Computed values

Mg2CdBN3 [P63/mmc]; GAM; bulk modulus K 89 GPa
Tl₂MgCaBr₃Cl₃ [P1]; r2SCAN (remark: doubtful); bulk modulus K 30 GPa
Cd2Zn2SSe3 [Amm2]; PBEsol; bulk modulus K 60 GPa
SnRu [Pm-3m]; r2SCAN; bulk modulus K 192 GPa
Co₂ZrLaGe₂ [P-3m1]; SevenNet-0 (machine-learned potential); bulk modulus K 95 GPa
AlSbSiSe [P3m1]; rev-vdW-DF2; bulk modulus K 27 GPa
CaMgLaGa [F-43m]; PBEsol; bulk modulus K 41 GPa
NaAg2BiBr3Cl3 [P1]; PBEsol; bulk modulus K 20 GPa
YHAt2 [P63/mmc]; rVV10; bulk modulus K 29 GPa
Hg₃Se₂Te [P3m1]; PBEsol; bulk modulus K 48 GPa
Rb₂Cs₂Br₃I [Cmmm]; PET-OMAD-S (machine-learned potential); bulk modulus K 12 GPa
MoTiSiC₃ [P3m1]; PBEsol; bulk modulus K 201 GPa
B2 AlPd [Pm-3m]; PBEsol; bulk modulus K 172 GPa
WMoRh2 [Pmmm]; HISS; bulk modulus K 335 GPa
AlGa₆YN₈ [P-42m]; PBEsol; bulk modulus K 175 GPa
Rh₃Ca₂As [R-3m]; HSE06; bulk modulus K 126 GPa